DFT results

Q: What does MACE-MPA-0 (machine-learned potential) give for Ga₆AlSb₆As [R3m] (at 2 GPa)?
A: The average volume per atom is 28 Å3/atom.

Q: What does vdW-DF2 give for ZrSiC₂ [P4̄m2]?
A: The average volume per atom is 14 Å3/atom.

Q: What does DFT-PBEsol give for Sc6Cu2Ga3Sn [I4mm]?
A: The average volume per atom is 18 Å3/atom.

Q: What does DFT-r2SCAN give for CdMg5 [P-62m]?
A: The average volume per atom is 22 Å3/atom.

Q: What does PET-OMAD-S (machine-learned potential) give for Sn₃InN₂ [P6₃/mmc] (at 16 GPa)?
A: The average volume per atom is 15 Å3/atom.

Q: What does DFT-r2SCAN give for Sn₆N₆TeS₂ [P3̄1m]?
A: The average volume per atom is 16 Å3/atom.

Task: estimate the LAK result for BaSr₂SnO [P4/mmm].
Answer: average volume per atom 30 Å3/atom

Q: What does rev-vdW-DF2 give for SnMoSe₄ [Cm]?
A: The average volume per atom is 23 Å3/atom.